First-principles data

Compound & Theory & Remark & Bond dissociation enthalpy at 298 K [kJ/mol] \\
\hline
the gas-phase reaction ZrCl2(OH)2 → ZrCl2(OH) + OH & CCSD(T)//PBE0-D3(BJ) & not checked against measurements & 522.9 \\